Calculated properties

r²SCAN predicts that Sr₂Zn₃HgAl₄ (Amm2, orthorhombic) has a DOS within ~0.4 eV of EF of 0.335 states/eV per atom, a highest zone-center phonon frequency of the computed cell of 262.6 cm^-1 and a formation energy referenced to the I4/mmm phases of SrZn₂Al₂ and SrHg₂Al₂ of -6.631 meV atom⁻¹.
vdW-DF-cx gives SrCa₃Sb₈ (Cm, monoclinic) a DOS within ~0.4 eV of EF of 0.314 states/eV per atom and a formation energy referenced to the P21/m phases of SrSb₂ and CaSb₂ of 6.699 meV atom⁻¹.
GGA-PBEsol predicts that Rh₅Au₄ (I4/mmm, tetragonal) has a DOS within ~0.4 eV of EF of 1.525 states/eV per atom and a highest zone-center phonon frequency of the computed cell of 206.3 cm^-1.
r²SCAN predicts that B₇AlN₄P₄ (P3m1, trigonal) has a DOS within ~0.4 eV of EF of 0.023 states/eV per atom.
HSE gives CrTiHfN₃ (Imm2, orthorhombic) a DOS within ~0.4 eV of EF of 0.228 states/eV per atom, a spin polarization around the Fermi energy of -26.61 % and a highest spin moment of any atom of 2.768 μ_B.
GGA-PBEsol predicts that Ti₃Zn₂Al (P2/m, monoclinic) has a DOS within ~0.4 eV of EF of 0.933 states/eV per atom and a highest zone-center phonon frequency of the computed cell of 355.3 cm^-1.
r²SCAN gives Ta2N (P-31m) a DOS within ~0.4 eV of EF of 0.345 states/eV per atom.
TPSS predicts that ZrNbN₂ (P6̄, hexagonal) has a DOS within ~0.4 eV of EF of 0.422 states/eV per atom.
optB88-vdW gives Hf₂CuAg (Cmm2, orthorhombic) a DOS within ~0.4 eV of EF of 0.521 states/eV per atom.
r2SCAN+SOC gives LaW₂Si₂C (P4/mmm, tetragonal) a DOS within ~0.4 eV of EF of 0.388 states/eV per atom.
r2SCAN+SOC gives Sn₂Cu (I4/mcm, tetragonal) a DOS within ~0.4 eV of EF of 0.381 states/eV per atom.
SG4 gives TiTa₅ (P2/m, monoclinic) a DOS within ~0.4 eV of EF of 1.415 states/eV per atom.
HSEsol predicts that Ba₂Cu₃Ag (Cm, monoclinic) has a DOS within ~0.4 eV of EF of 0.367 states/eV per atom and a formation energy referenced to the P6/mmm phases of BaAg₂ and BaCu₂ of 7.132 meV atom⁻¹.
HSEsol gives V₂TeSe₃ (P3̄m1, trigonal) a DOS within ~0.4 eV of EF of 0.227 states/eV per atom, a spin polarization around the Fermi energy of 42.98 % and a highest spin moment of any atom of 1.533 μ_B.
PBEsol+D3(BJ) predicts that AgPS (Pnma) (+2.4% biaxial strain in the (001) plane) has a DOS within ~0.4 eV of EF of 0.087 states/eV per atom.
r2SCAN+SOC gives V2TaWGe8 (P-1) a DOS within ~0.4 eV of EF of 0.338 states/eV per atom and a formation energy referenced to the C2/m phases of VTaGe₄ and VWGe₄ of -1.342 meV atom⁻¹.
GGA-PBEsol predicts that ZrTiSi (P4/nmm, tetragonal) has a DOS within ~0.4 eV of EF of 0.831 states/eV per atom.
r²SCAN gives YSc₂InN (P4/mmm, tetragonal) a DOS within ~0.4 eV of EF of 0.475 states/eV per atom.
r²SCAN predicts that Cu₂SiO₄ (I4̄2d, tetragonal) (-0.8% biaxial strain in the (001) plane) has a DOS within ~0.4 eV of EF of 0.361 states/eV per atom, a spin polarization around the Fermi energy of -83.47 %, a highest spin moment of any atom of 0.694 μ_B, an energy difference ΔE with respect to the unstrained lattice of 0.329 meV atom⁻¹ and an avg. in-plane stress (+ = tension) of -0.621 GPa.
r²SCAN gives Sc₃TaO (Pm3̄m, cubic) a DOS within ~0.4 eV of EF of 1.119 states/eV per atom and a highest zone-center phonon frequency of the computed cell of 411.2 cm^-1.
r2SCAN+D3(BJ) gives HfTiS₂Se₂ (P3̄m1, trigonal) a DOS within ~0.4 eV of EF of 0.299 states/eV per atom.
GGA-PBEsol gives TiTaNbC₃ (P4mm, tetragonal) (on the lattice of VTaNbC3) a DOS within ~0.4 eV of EF of 0.302 states/eV per atom.
WC gives CaLaAlSi (Amm2, orthorhombic) a DOS within ~0.4 eV of EF of 0.616 states/eV per atom.
HSE gives Nb2Cu (P4/nmm) a DOS within ~0.4 eV of EF of 0.565 states/eV per atom.